crystal, case, theory, remark, result
wurtzite-type Al0.86Sc0.14N(0001) capacitor with Nb-terminated NbN(111) electrodes at zero bias, "8 cation planes thick, ordered alloy with zigzag chains of the rarer cation, rock-salt NbN strained to fit the film, abrupt single-domain model", TASK on r2SCAN+rVV10 geometries, the same calculation in r2SCAN+rVV10 missed its lab check; includes any change in the interface's bonding, ΔΦB for electrons (P away from electrode − P toward electrode) -1.15 eV
a shorted capacitor of wurtzite Al0.67Sc0.33N (0001) on Mo(110) and under Al(111), "8 cation planes thick, ordered alloy with zigzag chains of the rarer cation, bcc Mo and fcc Al strained to fit the film, abrupt single-domain model, at the top electrode", PBEsol on r2SCAN+rVV10 geometries, the same calculation in r2SCAN+rVV10 missed its lab check; an electrode reconstructed; includes any change in the interface's bonding, ΔΦB for electrons (P away from electrode − P toward electrode) -0.05 eV
wurtzite-type GaN(0001) capacitor with V-terminated VN(111) electrodes at zero bias, "8 cation planes thick, rock-salt VN strained to fit the film, single domain", r2SCAN+rVV10, "this method missed its lab check; an interface reacted; carriers spilled into the film in r2SCAN+rVV10, so barriers and fields reflect a pinned band edge, not the interface; includes any change in the interface's bonding", ΔΦB for electrons (P away from electrode − P toward electrode) -2.22 eV; effective screening length λ -0.068 angstrom
wurtzite-structured Al0.75Y0.25N(0001) thin film with zirconium-terminated ZrB2(0001) top and bottom electrodes shorted together, "8 cation planes thick, ordered alloy with zigzag chains of the rarer cation, AlB2-type ZrB2 strained to fit the film, abrupt single-domain model", r2SCAN+rVV10, "this method missed its lab check; the electrode is strained by up to 5.6%; carriers spilled into the film in r2SCAN+rVV10, so barriers and fields reflect a pinned band edge, not the interface; includes any change in the interface's bonding", ΔΦB for electrons (P away from electrode − P toward electrode) -2.27 eV; effective screening length λ -0.078 angstrom
short-circuited TiN(111)/Hf0.5Zr0.5O2(001)/TiN(111) capacitor with a polar Pca2_1 film and N-terminated electrodes, "10 cation planes thick, ordered alloy, rock-salt TiN strained to fit the film, abrupt single-domain model, polarization counted from cubic fluorite", RPBE on r2SCAN+rVV10 geometries, the same calculation in r2SCAN+rVV10 missed its lab check; an electrode reconstructed; includes any change in the interface's bonding, ΔΦB for electrons (P away from electrode − P toward electrode) -1.57 eV
wurtzite Al0.67Sc0.33N(0001) film sandwiched between two Mo(110) electrodes under short-circuit boundary conditions, "8 cation planes thick, ordered alloy with zigzag chains of the rarer cation, bcc Mo strained to fit the film, abrupt single-domain model, with 1/3 N removed and 1/3 O added for each outermost cation at its top interface, at the bottom electrode", RPBE on r2SCAN+rVV10 geometries, the same calculation in r2SCAN+rVV10 missed its lab check; includes any change in the interface's bonding, ΔΦB for electrons (P away from electrode − P toward electrode) -0.40 eV
zero-bias MIM junction of FE Hf0.5Zr0.5O2(001) (Pca2_1) with Mo(110) on both sides, "8 cation planes thick, ordered alloy, bcc Mo strained to fit the film, single domain, polarization counted from cubic fluorite, with Ge in place of all the outermost cations at its top interface, at the top electrode", PBEsol on r2SCAN+rVV10 geometries, the same calculation in r2SCAN+rVV10 missed its lab check; an interface reacted; includes any change in the interface's bonding, ΔΦB for electrons (P away from electrode − P toward electrode) 1.49 eV
a shorted capacitor of polar (Pca21) ZrO2 (001) between Ti-ended TiN(111) electrodes, "8 cation planes thick, rock-salt TiN strained to fit the film, abrupt single-domain model, polarization counted from cubic fluorite, with 1/2 H added for each outermost cation at its top interface, at the bottom electrode", PBEsol with a finer k-mesh on r2SCAN+rVV10 geometries, "the same calculation in r2SCAN+rVV10 missed its lab check; a band edge is near the Fermi level in r2SCAN+rVV10, so carriers may spill into the film; electrons in the film probably pin an interface's barrier; includes any change in the interface's bonding", ΔΦB for electrons (P away from electrode − P toward electrode) 0.51 eV
wurtzite ZnO(0001) thin film sandwiched between IrAl(110) electrodes under short-circuit conditions, "8 cation planes thick, CsCl-type IrAl strained to fit the film, abrupt single-domain model", r2SCAN+rVV10, "this method missed its lab check; the electrode is strained by up to 6.5%; an electrode reconstructed; a band edge is near the Fermi level in r2SCAN+rVV10, so carriers may spill into the film; includes any change in the interface's bonding", ΔΦB for electrons (P away from electrode − P toward electrode) -0.39 eV; effective screening length λ -0.020 angstrom
zero-bias MIM junction of FE Hf0.5Zr0.5O2(111) (Pca2_1) with Ru(0001) on both sides, "6 cation planes thick, ordered alloy, hcp Ru strained to fit the film, abrupt single-domain model, polarization counted from cubic fluorite, with W in place of the metal of the electrode's first plane at its top interface, at the bottom electrode", PBEsol with a finer k-mesh on r2SCAN+rVV10 geometries, the same calculation in r2SCAN+rVV10 missed its lab check; includes any change in the interface's bonding, ΔΦB for electrons (P away from electrode − P toward electrode) -0.26 eV
a shorted capacitor of polar (Pca21) ZrO2 (001) between Mo(110) electrodes, "8 cation planes thick, bcc Mo strained to fit the film, abrupt single-domain model, polarization counted from cubic fluorite, with 1/2 O added for each outermost cation at its top interface, at the bottom electrode", PBEsol with a finer k-mesh on r2SCAN+rVV10 geometries, the same calculation in r2SCAN+rVV10 missed its lab check; includes any change in the interface's bonding, ΔΦB for electrons (P away from electrode − P toward electrode) -0.07 eV
wurtzite-type Al0.86Sc0.14N(0001) capacitor with V-terminated VN(111) electrodes at zero bias, "8 cation planes thick, ordered alloy with zigzag chains of the rarer cation, rock-salt VN strained to fit the film, abrupt single-domain model", spin-polarized r2SCAN+rVV10 on geometries relaxed without spin, the same calculation in r2SCAN+rVV10 missed its lab check; includes any change in the interface's bonding, ΔΦB for electrons (P away from electrode − P toward electrode) -1.02 eV
short-circuited IrO2(100)/Hf0.5Zr0.5O2(001)/IrO2(100) capacitor with a polar Pca2_1 film and O-terminated electrodes, "10 cation planes thick, ordered alloy, rutile IrO2 strained to fit the film, abrupt single-domain model, polarization counted from cubic fluorite", PBEsol on r2SCAN+rVV10 geometries, the same calculation in r2SCAN+rVV10 missed its lab check; includes any change in the interface's bonding, ΔΦB for electrons (P away from electrode − P toward electrode) 1.89 eV
polar o-phase (Pca21) HfO2 (111) layer between two grounded Ag (111) contacts, "6 cation planes thick, fcc Ag strained to fit the film, abrupt single-domain model, polarization counted from cubic fluorite", PBEsol with a finer k-mesh on r2SCAN+rVV10 geometries, the same calculation in r2SCAN+rVV10 missed its lab check; the electrode is strained by up to 7.0%; an electrode reconstructed; includes any change in the interface's bonding, ΔΦB for electrons (P away from electrode − P toward electrode) 0.58 eV
short-circuited TiN(111)/HfO2(001)/TiN(111) capacitor with a polar Pca2_1 film and Ti-terminated electrodes, "8 cation planes thick, rock-salt TiN strained to fit the film, abrupt single-domain model, polarization counted from cubic fluorite, with 1/2 F added for each outermost cation at its top interface, at the top electrode", RPBE on r2SCAN+rVV10 geometries, the same calculation in r2SCAN+rVV10 missed its lab check; includes any change in the interface's bonding, ΔΦB for electrons (P away from electrode − P toward electrode) 0.50 eV
wurtzite-type Zn0.67Mg0.33O(0001) capacitor with Al-terminated RuAl(001) electrodes at zero bias, "8 cation planes thick, ordered alloy with zigzag chains of the rarer cation, CsCl-type RuAl strained to fit the film, abrupt single-domain model", r2SCAN+rVV10, "this method missed its lab check; the electrode is strained by up to 5.9%; sensitive to the k-mesh; carriers spilled into the film in r2SCAN+rVV10, so barriers and fields reflect a pinned band edge, not the interface; includes any change in the interface's bonding", ΔΦB for electrons (P away from electrode − P toward electrode) 0.33 eV; effective screening length λ 0.018 angstrom
zero-bias MIM junction of FE HfO2(001) (Pca2_1) with Ru(0001) on both sides, "8 cation planes thick, hcp Ru strained to fit the film, abrupt single-domain model, polarization counted from cubic fluorite", PBEsol on r2SCAN+rVV10 geometries, the same calculation in r2SCAN+rVV10 missed its lab check; the electrode is strained by up to 6.4%; includes any change in the interface's bonding, ΔΦB for electrons (P away from electrode − P toward electrode) -0.46 eV
"FE PbTiO3 (tetragonal, P4mm, (001) orientation) between the Ni-terminated faces of two NiAl(001) electrodes shorted together", "16 cation planes thick, ending in TiO2 below and PbO above, CsCl-type NiAl strained to fit the film, abrupt single-domain model, at the top electrode", RPBE on r2SCAN+rVV10 geometries, "the same calculation in r2SCAN+rVV10 missed its lab check; carriers spilled into the film in r2SCAN+rVV10, so barriers and fields reflect a pinned band edge, not the interface; includes any change in the interface's bonding", ΔΦB for electrons (P away from electrode − P toward electrode) 0.47 eV
a shorted capacitor of polar (Pca21) ZrO2 (001) between Ag(111) electrodes, "8 cation planes thick, fcc Ag strained to fit the film, abrupt single-domain model, polarization counted from cubic fluorite", r2SCAN+rVV10, this method missed its lab check; the electrode is strained by up to 5.3%; includes any change in the interface's bonding, ΔΦB for electrons (P away from electrode − P toward electrode) -0.02 eV; effective screening length λ -0.002 angstrom
zero-bias MIM junction of FE HfO2(001) (Pca2_1) with Mo(110) on both sides, "8 cation planes thick, bcc Mo strained to fit the film, abrupt single-domain model, polarization counted from cubic fluorite, with 1/2 O removed for each outermost cation at its top interface, at the bottom electrode", r2SCAN+rVV10, this method missed its lab check; includes any change in the interface's bonding, ΔΦB for electrons (P away from electrode − P toward electrode) -0.74 eV; effective screening length λ -0.061 angstrom
a shorted capacitor of polar (Pca21) ZrO2 (111) between Ru(0001) electrodes, "6 cation planes thick, hcp Ru strained to fit the film, abrupt single-domain model, polarization counted from cubic fluorite, with 1/2 O added for each outermost cation at its top interface, at the bottom electrode", r2SCAN+rVV10, this method missed its lab check; includes any change in the interface's bonding, ΔΦB for electrons (P away from electrode − P toward electrode) -0.21 eV; effective screening length λ -0.027 angstrom
a shorted capacitor of wurtzite Zn0.67Mg0.33O (0001) between N-ended VN(111) electrodes, "8 cation planes thick, ordered alloy with zigzag chains of the rarer cation, rock-salt VN strained to fit the film, abrupt single-domain model", PBEsol with a finer k-mesh on r2SCAN+rVV10 geometries, the same calculation in r2SCAN+rVV10 missed its lab check; an electrode reconstructed; a band edge may be pinned at the Fermi level; includes any change in the interface's bonding, ΔΦB for electrons (P away from electrode − P toward electrode) -0.39 eV
a shorted capacitor of tetragonal (P4mm) BaTiO3 (001) between VN(001) electrodes, "16 cation planes thick, ending in TiO2 below and BaO above, rock-salt VN strained to fit the film, abrupt single-domain model, at the bottom electrode", r2SCAN+rVV10, "this method missed its lab check; carriers spilled into the film in r2SCAN+rVV10, so barriers and fields reflect a pinned band edge, not the interface; includes any change in the interface's bonding", ΔΦB for electrons (P away from electrode − P toward electrode) -0.07 eV; effective screening length λ -0.009 angstrom
short-circuited thin-film capacitor of (001)-oriented P4mm PbTiO3 contacted by the RuO2 planes of two SrRuO3(001) electrodes, "17 cation planes thick, ending in PbO, cubic perovskite SrRuO3 strained to fit the film, abrupt single-domain model, with Ca in place of all the outermost cations at its top interface, at the top electrode", PBEsol with a finer k-mesh on r2SCAN+rVV10 geometries, "the same calculation in r2SCAN+rVV10 missed its lab check; sensitive to spin; a band edge is near the Fermi level in r2SCAN+rVV10, so carriers may spill into the film; includes any change in the interface's bonding", ΔΦB for electrons (P away from electrode − P toward electrode) 1.27 eV